Calculated properties

## V5Ru3 (P4/mmm), +0.75% biaxial strain in the (001) plane
PET-OMat-S (machine-learned potential) results
strain-induced change in total energy: 1.849 meV per atom
mean in-plane stress σ$_∥$ (positive = tensile): 2.958 GPa

## CuAg$_7$ (P4/mmm), +2% biaxial strain parallel to (110), zero out-of-plane strain
EAM (force field) results
strain-induced change in total energy: 8.884 meV per atom
mean in-plane stress σ$_∥$ (positive = tensile): 4.129 GPa

## PbHf$_3$O (Cmcm), (010) biaxial strain, ε = -1%
PET-OMAD-S (machine-learned potential) results
strain-induced change in total energy: 2.570 meV per atom
mean in-plane stress σ$_∥$ (positive = tensile): -2.328 GPa

## BiIn (P4/nmm), (110) biaxial strain, ε = +0.8%
r²SCAN results
strain-induced change in total energy: 0.571 meV per atom
mean in-plane stress σ$_∥$ (positive = tensile): 0.350 GPa

## α-MoTe$_2$, +1.5% [11$\bar{2}$0]/[0001] shear strain
r²SCAN+rVV10 results
strain-induced change in total energy: 0.329 meV per atom
τ$_{shear}$: 0.271 GPa

## ordered ScTa$_{0.5}$Nb$_{0.5}$O$_4$ (Pnc2), (001) biaxial strain, ε = +1.2%
MACE-MPA-0 (machine-learned potential) results
strain-induced change in total energy: 3.509 meV per atom
mean in-plane stress σ$_∥$ (positive = tensile): 3.897 GPa

## Ni$_2$Co (C2/m), -3% axial strain along [010] at fixed cross-section
MEAM (force field) results
strain-induced change in total energy: 8.933 meV per atom
applied uniaxial stress (σ > 0 for tension): -8.888 GPa

## CaSiP2O8 (C2/c), -3.6% uniaxial strain along [001], other dimensions held
r²SCAN results
strain-induced change in total energy: 9.530 meV per atom
applied uniaxial stress (σ > 0 for tension): -7.190 GPa

## wurtzite GaAs (P63mc), +1.5% biaxial strain in the (11-20) plane
GFN1-xTB (tight binding) results
strain-induced change in total energy: 3.773 meV per atom
mean in-plane stress σ$_∥$ (positive = tensile): 1.660 GPa

## Ga4AlSb5 (Cm), +1.6% biaxial strain in the (11-20) plane
PBEsol results
strain-induced change in total energy: 4.657 meV per atom
mean in-plane stress σ$_∥$ (positive = tensile): 1.663 GPa

## C$_5$FeO$_5$ (C2/c), (001) biaxial strain, ε = +2%
r²SCAN+rVV10 results
strain-induced change in total energy: 0.579 meV per atom
mean in-plane stress σ$_∥$ (positive = tensile): 0.275 GPa

## Hf3NbCN3 (Amm2), -0.5% biaxial strain in the (001) plane
PET-OMAD-S (machine-learned potential) results
strain-induced change in total energy: 1.154 meV per atom
mean in-plane stress σ$_∥$ (positive = tensile): -3.284 GPa